Computed values

clean Co(0001) surface, O atom (bonded to C, and to Co of the surface; one of 3 alike) of intact adsorbed W(CO)6, surface coverage 1.19 nm⁻²; r2SCAN ΔSCF on r2SCAN+rVV10 geometries (remark: its lab check passed, but had no case like this; at best metastable, as a reacted form is lower); BE(O 1s) relative to the Fermi edge with single-line experimental calibration 531.28 eV